- trigonal Cd4Zn2Se5Te (P3m1), neutral antisite Zn on the Cd sublattice (site 3 of 4), 36-atom cell, μ_i = μ_i(pure element): PBEsol formation energy -0.3 eV
- monoclinic GeBiGaTe4 (C2/m), freestanding sheet, 2 ML: HSE06 calculated smallest valence-to-conduction band gap at the same k-point 0.616 eV
- orthorhombic Eu2Zn4Si3Ge (Amm2): PBEsol+D3(BJ)+U (remark: doubtful: it includes the strain energy of another functional's geometry) mixing energy relative to EuZn2Si2 and EuZn2Ge2 in the I4/mmm structure 2.179 meV per atom
- tetragonal V2MoMn intermetallic (P4/mmm), Mn-site Re, 1 out of 8: HSE06 mean density of states in a window of roughly ±0.4 eV centred on E_F 0.451 states/eV per atom
- rhombohedral In2S3 (indium sulfide) (R-3c), In-site Te, 1 out of 16: PBEsol substitutional energy 2.6 eV
- NiAu2In intermetallic, thin (100)-oriented layer, film thickness ca. 8 Å, Miller indices {110} in the underlying tetragonal lattice, Sn substitution at the outermost In positions: HSEsol (remark: doubtful) mean density of states in a window of roughly ±0.2 eV centred on E_F 0.290 states/eV per atom
- monoclinic SrCoGe2O6 (C2/c): r2SCAN m_e* 0.49 m_e
- cubic Ti4H3F5 (P-43m): r2SCAN (remark: doubtful: it includes the strain energy of another functional's geometry) mixing energy relative to TiH2 and TiF2 in the Fm-3m structure 437.3 meV per atom
- orthorhombic CsRb3Ni2Bi4 intermetallic (Amm2): PET-OMat-S+D3(BJ) (machine-learned potential) formation enthalpy -0.2 eV per atom
- rhombohedral Ba2PtAl2 intermetallic (R-3m), (11-20) slab, slab thickness = 6.4 Å: LDA (remark: doubtful: it includes the strain energy of another functional's geometry) surface energy 0.9 J m⁻²
- trigonal zirconium tantalum platinum selenide ZrTa2Pt2Se10 (P-3m1), neutral missing Pt atom, cell size N_atoms = 45: rVV10 mean density of states in a window of roughly ±0.4 eV centred on E_F 0.408 states/eV per atom
- hexagonal Cr4GeC2As (P-6m2), (11-20) slab, slab thickness = 5.9 Å: HSE06 mean density of states in a window of roughly ±0.2 eV centred on E_F 0.230 states/eV per atom, degree of spin polarisation around E_F 15.51 %, maximum local spin moment 2.648 μ_B
- orthorhombic ZrGe2Si3N8 (Imm2): DD-r2SCANH calculated largest gap near E_F 3.414 eV, calculated energy separation between the highest filled and lowest empty states 3.414 eV
- Lu2Sc2CS3 (Cmmm): PET-OMAD-S (machine-learned potential) cell volume per atom 17 Å³/atom
- In3Si3PTe8 (P1), close pair: r2SCAN+D3(BJ) calculated largest gap near E_F 0.591 eV, calculated energy separation between the highest filled and lowest empty states 0.000 eV
- Co2AuTe4 (I41/amd), Br substituting for Te, 1 in 16: PBEsol substitutional energy 0.4 eV
- monoclinic Au3GaSn intermetallic (P21/m): r2SCAN calculated energy gap 0.0 eV
- orthorhombic yttrium copper silicide YCuSi (Pmmm): SOGGA mean density of states in a window of roughly ±0.4 eV centred on E_F 0.515 states/eV per atom
- orthorhombic Cu2SnS2Se (Cmc21), (110) slab, slab thickness = 11.6 Å: r2SCAN electron affinity 4.9 eV
- In3Te4 (P-43m), Pb substituting for In, 1 in 12: r2SCAN+D3(BJ) mean density of states in a window of roughly ±0.4 eV centred on E_F 0.429 states/eV per atom
- tetragonal rubidium calcium magnesium antimonide Rb2CaMgSb2 (P-4m2), neutral antisite Rb on the Ca sublattice, cell size N_atoms = 24: r2SCAN mean outward displacement of first-shell atoms from the defect site 0.205 Å, largest displacement of a host atom 0.208 Å
- tetragonal indium gallium telluride In2GaTe3 (I4/mmm): PBEsol (remark: without LO-TO splitting) highest-frequency Γ mode without LO–TO splitting 124 cm^-1
- trigonal TaW3Se7Te (P3m1): LDA (remark: doubtful: the cells may be in different spin or electronic states, so their differences needn't come from the stated change) mean density of states in a window of roughly ±0.4 eV centred on E_F 0.262 states/eV per atom
- monoclinic titanium tin niobium sulfide TiSnNbS6 (Cm), Sn-site Bi, Bi doping level: 25%: HSE06+D3(BJ) mean density of states in a window of roughly ±0.4 eV centred on E_F 0.128 states/eV per atom